Computed values

When WSSe bilayer undergoing AbA BcB → AbA CaC interlayer sliding, layers S-W-Se (lower) and Se-W-S (upper) counted from the bottom (-2% in-plane biaxial strain, sites labeled bottom to top, uppercase for anions and lowercase for cations) is calculated with rev-vdW-DF2 (remark: not checked against measurements; sensitive to the choice of valence shells), the interlayer binding energy per unit area is 22.63 meV Å⁻², the activation energy for interlayer sliding is 13.13 meV per unit cell, the lateral sliding barrier divided by the in-plane cell area is 1.510 meV Å⁻² and the max. interlayer shear stress is 416 MPa. We ran rev-vdW-DF2 on 4-layer WS2 with AbA CaC AbA BaB stacking (stacking order: bottom → top, anions: uppercase) (remark: not checked against measurements; this method probably binds layers somewhat too strongly) and found that its layer-layer binding energy per vdW interface is 22.61 meV Å⁻². When 6-layer MoS2 in AbA BcB CaC BcB CaC AbA stacking (stacking order: bottom → top, anions: uppercase) is calculated with r2SCAN+rVV10 (remark: not checked against measurements), the layer-layer binding energy per vdW interface is 22.18 meV Å⁻². When monolayer SnSe2 supported by a polar CuBiP2Se6 monolayer (commensurate √3×√3/1×1 stack, 30° relative rotation, matching strain applied to the polar layer, its dipole moment directed away from SnSe2, which faces its copper-free side) is calculated with optB86b-vdW (remark: not checked against measurements; sensitive to the choice of valence shells), the interlayer binding energy per unit area is 20.76 meV Å⁻² and the interlayer separation measured between the facing planes of atoms is 3.030 Å. When 5-ML WSe2 with AbA/CaC/AcA/CaC/AbA interlayer registry (stacking order: bottom → top, anions: uppercase) is calculated with rev-vdW-DF2 (remark: not checked against measurements; sensitive to the choice of valence shells), the layer-layer binding energy per vdW interface is 22.78 meV Å⁻². When monolayer GaSe-type AlSe on a polar monolayer of α-In2Se3-type Ga2Se3 (1×1 on 1×1 cells, the polar layer strained to fit, the polar layer's dipole towards GaSe-type AlSe, which lies on its fourfold side) is calculated with r2SCAN+rVV10 (remark: not checked against measurements), the interlayer binding energy per unit area is 14.96 meV Å⁻², the interlayer separation measured between the facing planes of atoms is 3.350 Å, the ΔV (vacuum above minus vacuum below) is 1.327 V and the electron transfer from the polar layer to GaSe-type AlSe is -0.67 ×10¹² cm⁻².